PBEsol on HSE06 bands + SOC run on rutile SnO2 (P42/mnm), -3% biaxial strain in the (001) plane finished: electron mobility at 300 K (mean over directions) = 293.0 cm²/(V s), electron mobility at 300 K (in the strained plane, on average) = 247.9 cm²/(V s), electron mobility at 300 K (normal to the strained plane) = 383.2 cm²/(V s); vs experiment: unstrained SnO2 (rutile, P42/mnm): electron mobility = 240 cm²/(V s) (single crystal, 300 K, Hall mobility)
PBEsol on HSE06 bands + SOC run on GaN finished: electron mobility at 300 K (mean over directions) = 1602 cm²/(V s), electron mobility at 300 K (in the basal plane) = 1655 cm²/(V s), electron mobility at 300 K (along c) = 1498 cm²/(V s), hole mobility at 300 K (mean over directions) = 59.85 cm²/(V s), hole mobility at 300 K (in the basal plane) = 64.88 cm²/(V s), hole mobility at 300 K (along c) = 49.77 cm²/(V s); vs experiment: electron mobility = 1200 cm²/(V s) (wurtzite), electron mobility = 1250 cm²/(V s) (wurtzite, bulk), hole mobility = 30 cm²/(V s) (wurtzite), hole mobility = 30 cm²/(V s) (wurtzite, 300 K), hole mobility = 0.001 m²/(V s) (298 K, low field)